We ran scalar-relativistic r²SCAN on an isolated Pd⁰–Pt⁰ atom pair (lowest state found, φ defined by V(r) = (Z_1Z_2e²/4πε_0r)φ(r)) (remark: not checked against measurements; lacks spin-orbit coupling, which matters here) and found that its interatomic screening function at 1.8 Å separation is 0.000118, its interatomic screening function at 2 Å separation is -3.78e-05 and its interatomic screening function at 2.2 Å separation is -0.000102.
We ran PBEsol + defect scattering theory on orthorhombic Al₆Re (Cmcm) (remark: not checked against measurements; this defect holds the excess only above a site fraction of about 6e-08 at 400 °C; only the initial slope, as a whole at.% may add far less; may not be converged with the cell's size) and found that its off-stoichiometry residual resistivity coefficient per at.% Al excess, for Al atoms occupying Re sites at low defect concentration is 154 μΩ·cm.
We ran rev-vdW-DF2//r²SCAN+rVV10 on the reaction Ru(tmm)(CO)3 → Ru(tmm)(CO)2* + CO (Ru(tmm)(CO)3 = tricarbonyl(trimethylenemethane)ruthenium) on amorphous SiO₂ functionalized with 4.1 Si-CH₃ groups per square nanometer (in-plane cell area 1.45 nm²) (remark: r2SCAN+rVV10 missed its lab check on barriers; may include the release of crowding strain; one patch of a glass that a learned potential made; the saddle may be that of another motion; the slab may have a lower form) and found that its reaction barrier from the adsorbed state is 1.85 eV and its ETS relative to the separated reactants is 1.37 eV.
When the reaction Ru(C2H5)Cp(CO)2* → Ru(C2H4)Cp(CO)2* + H* on Ru(0001) precovered with 3.1 C2H5 per nm² (1.59 nm² cell) is calculated with r²SCAN+rVV10//rev-vdW-DF2 (remark: the same calculation in rev-vdW-DF2 missed its lab check on clean surfaces' barriers; the barrier may be too high, as the path starts above the reactants' lowest state), the Ea from the adsorbed reactant is 1.19 eV, the ETS − E(gas-phase reactant) is -2.06 eV and the TS energy shift, covered minus clean surface, gas-referenced is 0.54 eV.
When electron-impact dissociative attachment of CF₃CHFCHF₂ gas forming CHF₂CFCF₃ and H⁻ (parent molecule: 1,1,1,2,3,3-hexafluoropropane) is calculated with CCSD(T)//ωB97X-D3(BJ) (remark: not checked against measurements), the thermodynamic threshold (T = 0 K) is 3.64 eV.
We ran HSE06 on the V_O-V_Hf complex in monoclinic HfO₂ (P2₁/c) (charge -3, spin 1/2, on the O site with 3 Hf at a mean 2.08 Å, about C1 symmetry, nucleus: O with 4 Hf at 2.15 to 2.23 Å, 2.23 Å from the atom with the most spin) and found that its ¹⁷O Fermi contact term is -9.21 MHz, its electron–nuclear dipolar coupling constant T for ¹⁷O (A∥ = A_iso + 2T) is -1.55 MHz, its ∫(ρ↑ − ρ↓) dV over the atom's Voronoi cell is 0.012 electrons, its net s-electron spin within the atom's projector augmented-wave sphere is 0.001 electrons and its p contribution to the site's PAW-sphere spin magnetisation is 0.006 electrons.
When an O atom (bonded to 2 Ga and 1 Zn; 2.72 Å from the defect) at interstitial H (charge +1; as a hydroxyl; nearest metals Zn at 2.5 Å, Ga at 2.7 Å, In at 2.8 Å, Zn at 2.9 Å and Zn at 3.0 Å) in amorphous InGaZnO4 of low density (5.53 g/cm³) is calculated with LAK on r²SCAN geometries (remark: such values missed their lab check; a learned potential made the glass), the ¹⁷O quadrupole coupling constant (C_Q) is 5.18 MHz.
We ran ωB97M-V//ωB97X-D3(BJ) on cleavage of the CuI–I bond in gas-phase CuI₂ (remark: not checked against measurements; the double hybrid and the other functionals disagree) and found that its bond strength (BDE, 0 K) is 1.48 eV.
When the gas-phase EI fragmentation C(OH) + e⁻ → [OH]⁺ + C + 2e⁻ is calculated with PBE0-D3(BJ)//ωB97X-D3(BJ) (remark: not checked against measurements), the thermodynamic threshold (T = 0 K) is 18.59 eV.
When the gas-phase reaction GeHMe3 → GeMe3 + H is calculated with ωB97M(2)//PBE0-D3(BJ), the DH_298 (bond dissociation enthalpy) is 361.1 kJ/mol.
We ran ωB97M-V//ωB97X-D3(BJ) on gaseous Ni(MeCp)F (name: fluoro(methylcyclopentadienyl)nickel) (remark: not checked against measurements; the double hybrid and the other functionals disagree) and found that its electron affinity at the fixed neutral geometry is 0.94 eV, its adiabatic electron affinity (AEA) is 1.16 eV and its anion VDE is 1.83 eV.
When monoclinic (P21/c) Hf0.25Zr0.75O2 with Y on 12.5% of the cation sites and compensating vacancies on 3.12% of the O sites (stress-free, one quasi-random Zr21Hf7Y4O62 cell) is calculated with r²SCAN+rVV10 (remark: not checked against measurements), the shortest pseudocubic lattice parameter is 5.169 Å, the median of the three pseudocubic lattice parameters is 5.226 Å and the length of the longest pseudocubic cell edge is 5.320 Å.
We ran HSE06 on r²SCAN geometries on a Ga atom (bonded to 5 O; 3.00 Å from the defect) at an O vacancy (charge +2; the missing O was bonded to 2 In and 1 Ga; nearest metals In at 2.1 Å, In at 2.7 Å, Ga at 3.0 Å, Ga at 3.1 Å and Ga at 3.2 Å) in amorphous InGaO_x (In/Ga = 1/1) (remark: such values missed their lab check; a learned potential made the glass; includes a lasting rearrangement of the glass) and found that its ⁷¹Ga C_Q is 16.7 MHz.
We ran r²SCAN ΔSCF on HSE06 geometries on a Hf atom (bonded to 5 O at 1.94 to 2.11 Å; 2.0 Å into the amorphous HfO2 from the interface) in a stack of In-terminated InAs(001) capped with HfO₂ (remark: atoms' shifts narrowly missed their lab check; one small model of the interface; the frozen core made Hf's shifts 21% too large in test molecules) and found that its Hf 4f BE shift (reference: mean peak position inside the amorphous HfO₂ film) is -0.48 eV.
We ran RPBE on chromium replacing iron at the pure edge (1/2)⟨111⟩ dislocation in cubic Fe (Im3̄m) (b = 1/2⟨111⟩, ξ ∥ ⟨112⟩, (110) glide plane, defect repeated periodically every 7.0 Å along the line) (remark: functionals differ widely in iron) and found that its Hirshfeld-projected atomic moment of chromium at a bulk site, away from the dislocation is 1.92 Bohr magnetons.
When the aqueous HF + Si(OH)₃(OGa(OH)₂(H₂O)) reaction that gives Si(OH)₄ + GaF(OH)₂(H₂O) (1 M undissociated species in pure water, implicit solvent only) is calculated with r²SCAN-D4/SMD//B3LYP-D4 (remark: checked against only a few measurements; the continuum hydrates HF too weakly), the free-energy change ΔG from reactants to products at 25 °C is -30.7 kJ/mol.
We ran PBEsol on r²SCAN+rVV10 geometries on a polar Pca2_1 Hf₀.₅Zr₀.₅O₂(111) slab between the (0001) faces of two ruthenium electrodes shorted together (6 cation planes thick, ordered alloy, hcp Ru strained to fit the film, abrupt single-domain model, polarization counted from cubic fluorite, with La in place of all the outermost cations and 1/2 O removed for each outermost cation at its top interface, at the bottom electrode) (remark: the same calculation in r2SCAN+rVV10 missed its lab check; includes any change in the interface's bonding) and found that its change in electron barrier height on polarisation reversal (pointing away from the electrode minus towards it) is -0.19 eV.
We ran optB88-vdW//rev-vdW-DF2 on CH₃CH₂O* on Cl-precovered Rh(111), 6.0 Cl nm⁻² (slab cell with a surface area of 1.01 nm²) (remark: the same calculation in rev-vdW-DF2 missed its lab check on clean surfaces) and found that its formation energy (gas-phase references: CH₄, H₂O, H₂) is 1.39 eV and its adsorption energy penalty vs. the clean surface (positive = weaker binding) is 0.29 eV.
When an isolated Be⁰–Hg⁰ atom pair (lowest-energy state found, separate α and β spatial orbitals) is calculated with scalar-relativistic r²SCAN, the net unpaired electron count at an internuclear distance of 0.45 Å is 2, the net unpaired electron count at an internuclear distance of 0.5 Å is 2, the net unpaired electron count at an internuclear distance of 0.6 Å is 2, the net unpaired electron count at an internuclear distance of 0.7 Å is 2, the net unpaired electron count at an internuclear distance of 0.8 Å is 2 and the net unpaired electron count at an internuclear distance of 0.9 Å is 2.
We ran transition-state theory on r²SCAN+rVV10 on the reaction Si-H* + Hf(MeCp)2Me2 → Si-Hf(MeCp)2Me* + CH4 (Hf(MeCp)2Me2 = dimethylbis(methylcyclopentadienyl)hafnium) on H/Si(100)-(2×1) at one H per dimer atom (1.18 nm² slab cell, gas phase at 10 Pa) (remark: not checked against measurements) and found that its Arrhenius activation energy for product desorption into the gas phase at 250 °C is 0.07 eV, its base-10 logarithm of the Arrhenius A factor for release of the gaseous product from the surface, in s⁻¹, at 250 °C is 12.4 and its log10 of the rate coefficient for desorption of the gaseous product in s⁻¹ at 250 °C is 11.8.
When the electron-induced dipolar dissociation of gaseous Al(SiH₃)Cl into AlCl⁺ and SiH₃⁻ is calculated with B2GP-PLYP-D3(BJ)//ωB97X-D3(BJ) (remark: not checked against measurements), the thermodynamic threshold (T = 0 K) is 8.92 eV.
When hydrogen interstitial near the heterointerface of an amorphous HfO₂ film on amorphous InGa₃Zn₂O₈ (distance to interface 1 = 0.9 Å, in a-InGa₃Zn₂O₈, CN(O) = 1 at q = +1, CN(O) = 1 at q = -1) is calculated with HSE06 (remark: one site in one model; one charge is only metastable; includes a wider rearrangement of the stack; the H stays a proton, with its electrons on the stack's own atoms; this method missed its lab check), the (+1/-1) charge transition level above the VBM of amorphous HfO₂ is 3.42 eV and the EC − Et (+1/-1, a-HfO₂) is 2.13 eV.
When an MFM capacitor at 0 V (ferroelectric: Pca21 HfO₂ (001), both electrodes: Si-terminated NiSi₂ (001)) (monodomain ferroelectric 8 cation layers thick, NiSi₂ (CaF2 structure) constrained to its in-plane lattice, abrupt interfaces, polarization with respect to Fm-3m fluorite) is calculated with r²SCAN+rVV10 (remark: not checked against measurements), the mean out-of-plane polar cation–anion off-centring in the bulk material is 0.29 Å.
When NH₂⁻ formation by electron impact on gas-phase N₂H₄ (ion-pair channel, with NH₂⁺ as co-product) (parent molecule: hydrazine) is calculated with ωB97M-V//ωB97X-D3(BJ) (remark: not checked against measurements), the thermodynamic threshold (T = 0 K) is 13.22 eV.
When the point defect K_Ga in wurtzite GaN (P6₃mc) (defects of charge -2 at 1×10²⁰ cm⁻³, no scattering by free electrons or holes, mean over crystal directions) is calculated with r²SCAN + T-matrix and Boltzmann transport (remark: this method missed its lab check on dopants that give free carriers; the defect's scattering is probably a little low), the κ_lat at 300 K with boundary scattering (L = 20 nm) is 15.5 W m⁻¹ K⁻¹, the κ_lat at 300 K with boundary scattering (L = 100 nm) is 32.2 W m⁻¹ K⁻¹ and the κ_lat at 300 K with boundary scattering (L = 1000 nm) is 55.1 W m⁻¹ K⁻¹.
We ran DD-PBE0 on H interstitial in 4:1:1 (In:Ga:Zn) amorphous In-Ga-Zn oxide (average over sites) (remark: a learned potential made the glass; not checked against measurements; in r2SCAN it would probably ionise first at some sites) and found that its easiest single-hop barrier for hydrogen migration among the metal cations, charge state -1 is 0.89 eV.
We ran PBEsol ΔSCF on r²SCAN+rVV10 geometries on a Cl atom (bonded to Si; Cl-Si 2.03 Å; one of 4 alike) of intact adsorbed Si2Cl6 on amorphous Al₂O₃ with 7.2 OH groups/nm² (surface coverage 0.90 nm⁻²) (remark: its lab check passed, but had no case like this; one small patch, and a learned potential made the glass; the surface is metastable, as it has a lower form; a bond of the surface opens) and found that its EB(Cl 2p3/2) (adsorbate-free surface E_vac = 0, calibrated to one experimental line) is 204.73 eV.
We ran PBEsol ΔSCF on r²SCAN+rVV10 geometries on a surface Ti atom (bonded to 8 Si, and to N of the adsorbate; 0.1 Å below the adsorbate-free surface's top heavy atom) beside reacted N2O (split into N2 (on Ti) and O (on Si and Ti)) on clean C54-TiSi₂(001) (surface coverage 0.64 nm⁻²) (remark: its lab check passed, but had no case like this; the thin slab distorts; the surface is metastable, as it has a lower form; other products may be lower) and found that its ΔBE(Ti 2p3/2) vs. the substrate peak is 0.25 eV.
We ran transition-state theory on rev-vdW-DF2//r²SCAN+rVV10 on isopropoxodimethylaluminium adsorbed on a full inhibitor layer of acetylacetone (enol) (bound by Hacac → C5H7O2* + ½ H2; 2.7 per nm²) on clean Cu(111) surface (in-plane cell area 1.48 nm²) (remark: not checked against measurements; the inhibitors move aside, over an unknown barrier; with estimated vibrations) and found that its Arrhenius parameter Ea of molecular desorption at 250 °C is 1.21 eV, its base-10 logarithm of the rate constant for desorption of the intact molecule in s⁻¹ at 150 °C is 4.2, its base-10 logarithm of the rate constant for desorption of the intact molecule in s⁻¹ at 250 °C is 7.0 and its base-10 logarithm of the rate constant for desorption of the intact molecule in s⁻¹ at 350 °C is 8.8.
We ran r²SCAN on an H atom (neighbours Ga at 1.71 Å (which has 4 O), Zn at 1.72 Å (3 O); nearest O at 2.65 and 2.73 Å) at an O vacancy holding one H (charge +1; as H on metal; the missing O was bonded to 1 In, 1 Ga and 1 Zn; nearest metals Zn at 1.7 Å, Ga at 2.0 Å, In at 2.6 Å, Ga at 3.1 Å and Ga at 3.2 Å) in a-InGaZnO (In:Ga:Zn = 1:3:2) (remark: such values missed their lab check, which had only other elements; a learned potential made the glass) and found that its NQCC C_Q for ²H is 0.066 MHz and its η (EFG) is 0.31.
When a substrate-free Hf₀.₅Zr₀.₅O₂ film with a thickness of 8 cation layers, cut parallel to the (011) plane of the polar Pca21 crystal (polar c axis, layer-by-layer Hf/Zr ordering, coverage of 1 H₂O on each face with 1 H⁺ relocated from the positive to the negative face, both per 37 Å²) is calculated with r²SCAN+rVV10 (remark: not checked against measurements), the average Bader charge per cation in cation layer 1 from the P+ surface is 2.62 e, the average Bader charge per cation in cation layer 2 from the P+ surface is 2.65 e, the average Bader charge per cation in cation layer 3 from the P+ surface is 2.66 e, the average Bader charge per cation in cation layer 4 from the P+ surface is 2.67 e, the average Bader charge per cation in cation layer 5 from the P+ surface is 2.67 e and the average Bader charge per cation in cation layer 6 from the P+ surface is 2.67 e.
When the reaction Zr* + F* + Hacac(g) → Zr(acac)* + HF(g) at a top Zr atom (originally bonded to already come out onto the surface, 6.4 Å from its site, and has 6 F) on fluorinated monoclinic ZrO2(-111), with 18.0 F per nm² (in a rebuilt form of the surface, 1.33 nm² cell) is calculated with r²SCAN+rVV10 (remark: not checked against measurements; includes a rearrangement of the surface; the surface has many rebuilt forms, and lower ones may exist; the surface is metastable, as it has a lower form), the reaction energy of the ligand's uptake is -0.89 eV.